Simulation summary

ωB97X-D3(BJ) gives gaseous TiCl3(hfac)⁻ (doublet, anion of: trichloro(hexafluoroacetylacetonato)titanium) a net atomic charge of titanium in the Hirshfeld scheme of 0.33 e, a lowest net atomic charge on Cl from Hirshfeld population analysis of -0.35 e, a maximum Hirshfeld partial charge among the Cl atoms of -0.31 e, a Hirshfeld charge on the hexafluoroacetylacetonate (hfac) ligand of -0.36 e, a Hirshfeld atomic spin population of titanium of 0.91 and a lowest Hirshfeld spin population among the chlorine atoms of 0.01.
ωB97X-D3(BJ) gives gaseous TiCl3(hmds) (name: (bis(trimethylsilyl)amido)trichlorotitanium) a net atomic charge of titanium in the Hirshfeld scheme of 0.44 e, a lowest net atomic charge on Cl from Hirshfeld population analysis of -0.16 e, a maximum Hirshfeld partial charge among the Cl atoms of -0.12 e and a Hirshfeld group charge of the hmds ligand of -0.01 e.